the aqueous speciation reaction [Ru(OH)4(H2O)2] + C2H4O2 = [Ru(C2H3O2)(OH)3(H2O)2] + H2O (ligand, in any protonation state: acetate) was studied in ωB97M-V/SMD//B3LYP-D4 with no outer waters (remark: not checked against measurements, and ωB97M-V/SMD's mean absolute error on binding constants is 9.3 log units), where its log K value for the reaction at 25 °C equals 4.5 and its Δ_rG° at 25 °C equals -25.5 kJ/mol.

Within r²SCAN-D4/SMD//B3LYP-D4 with no outer waters, the formation of [Zr(C4H4O5)(H2O)5]²⁺ from [Zr(OH)2(H2O)6]²⁺ and C4H6O5 with release of 3 H2O in aqueous solution (ligand, in any protonation state: L-malate) (remark: not checked against measurements, and ωB97M-V/SMD's mean absolute error on binding constants is 9.3 log units) is found to have a log K value for the reaction at 25 °C of 7.4.